Calculated properties

crystal, symmetry, system, theory, remark, result
CsCl-type CaPd, -, -, DFT-HSE06, -, electronic density of states near the Fermi level (within about 0.4 eV) 0.326 states/eV per atom
magnesium palladium telluride MgPd5Te, "P4/mmm, tetragonal", "Cl(Te), 1 in every 4 substituted", DFT-r2SCAN, -, electronic density of states near the Fermi level (within about 0.4 eV) 0.365 states/eV per atom
barium magnesium zinc silicide Ba2MgZn3Si4, "P-4m2, tetragonal", "In(Zn) (4-fold site), 1 in every 12 substituted", r2SCAN+SOC, -, electronic density of states near the Fermi level (within about 0.4 eV) 0.215 states/eV per atom
Ca3Mg8La intermetallic, "R3m, rhombohedral", "Ca(i)⁰, supercell size: 48 atoms", v2-sregTM, -, electronic density of states near the Fermi level (within about 0.4 eV) 0.724 states/eV per atom
rhodium zinc tin silicide Rh4Zn2SnSi, "P4/mmm, tetragonal", "V(Rh)⁰, supercell size: 32 atoms", DFT-HSE06, -, electronic density of states near the Fermi level (within about 0.4 eV) 0.234 states/eV per atom
Pd2Se3, R-3c, -, DFT-r2SCAN, -, electronic density of states near the Fermi level (within about 0.4 eV) 0.507 states/eV per atom
In2SbSe, C2/m, -, DFT-HSE06, -, electronic density of states near the Fermi level (within about 0.4 eV) 0.263 states/eV per atom
Pt13Ag3 intermetallic, "P-6m2, hexagonal", "V(Pt)⁰ (next to 2 Ag and 10 Pt), supercell size: 48 atoms", mBEEF, -, electronic density of states near the Fermi level (within about 0.4 eV) 1.030 states/eV per atom
delta-Al3Ni2, -, "Mn(Al) (6-fold site), 1 in every 18 substituted", PBEsol+SOC, -, electronic density of states near the Fermi level (within about 0.4 eV) 0.340 states/eV per atom; net spin magnetization integrated over the cell 4.229 μB; max. atomic spin moment ms 3.476 μB; maximum absolute local orbital moment 0.016 μB
Zr5Ge4, P63/mcm, "Ta substituting for Zr (7-fold site), 1 in 20", DFT-r2SCAN, -, electronic density of states near the Fermi level (within about 0.4 eV) 0.439 states/eV per atom
tantalum chromium boride Ta2CrB2, "P4/mbm, tetragonal", "Mn(Cr), 1 in every 6 substituted", HISS, -, electronic density of states near the Fermi level (within about 0.4 eV) 0.136 states/eV per atom
Y6SiS5, "C2/m, monoclinic", -, rev-vdW-DF2, -, electronic density of states near the Fermi level (within about 0.4 eV) 0.380 states/eV per atom
MgNi3 intermetallic, "P-4m2, tetragonal", "Mg(Ni)⁰ (16-fold site), supercell size: 24 atoms", DFT-HSE06, -, electronic density of states near the Fermi level (within about 0.4 eV) 0.608 states/eV per atom
V, Im-3m, -, r2SCAN-L, -, electronic density of states near the Fermi level (within about 0.4 eV) 1.705 states/eV per atom
calcium hafnium aluminum nitride CaHf5Al2N2, "P-1, triclinic", large pair separation, DFT-PBEsol, -, electronic density of states near the Fermi level (within about 0.4 eV) 0.582 states/eV per atom; pair association energy (negative favors association) 0.105 eV
calcium yttrium zirconium nitride CaY3Zr2N6, "C2/m, monoclinic", "V(N)⁰ (next to 1 Ca, 3 Y and 2 Zr), supercell size: 36 atoms", HSE03, -, electronic density of states near the Fermi level (within about 0.4 eV) 0.157 states/eV per atom
SrAg2AuGa4 intermetallic, "I4/mmm, tetragonal", -, DFT-PBEsol, -, electronic density of states near the Fermi level (within about 0.4 eV) 0.390 states/eV per atom; alloy formation enthalpy from the P4/mmm parent compounds SrAg3Ga4 and SrAu3Ga4 -0.655 meV per atom
yttrium hafnium nitride Y4HfN5, "I4/m, tetragonal", "P(N) (next to 2 Hf and 4 Y), 1 in every 15 substituted", DFT-HSE06, -, electronic density of states near the Fermi level (within about 0.4 eV) 0.124 states/eV per atom
TiNbCo4Ag2 intermetallic, "P-4m2, tetragonal", "V(Co)⁰ (next to 4 Ag, 4 Co and 4 Nb), supercell size: 32 atoms", DFT-r2SCAN, doubtful, electronic density of states near the Fermi level (within about 0.4 eV) 0.712 states/eV per atom; spin polarisation of the electronic states near the Fermi level -16.04 %; net spin magnetization integrated over the cell 3.655 μB; max. atomic spin moment ms 1.435 μB
Y3ZnAl2 intermetallic, "P4/mmm, tetragonal", "Si(Al), 1 in every 8 substituted", DFT-PBEsol, -, electronic density of states near the Fermi level (within about 0.4 eV) 0.558 states/eV per atom
CaAuBi intermetallic, "Cmc2_1, orthorhombic", -, DFT-r2SCAN, -, electronic density of states near the Fermi level (within about 0.4 eV) 0.177 states/eV per atom
Ba3CaNi intermetallic, "R-3m, rhombohedral", "Al(Ni), 1 in every 7 substituted", GAM, -, electronic density of states near the Fermi level (within about 0.4 eV) 1.084 states/eV per atom
Mn2IrRh2PtGa2, P-4m2, -, DFT-HSE06, -, electronic density of states near the Fermi level (within about 0.4 eV) 0.131 states/eV per atom; spin polarisation of the electronic states near the Fermi level 22.17 %; max. atomic spin moment ms 4.157 μB
bcc Au, -, "Ge(Au), 1 in every 32 substituted", optB86b-vdW, -, electronic density of states near the Fermi level (within about 0.4 eV) 0.293 states/eV per atom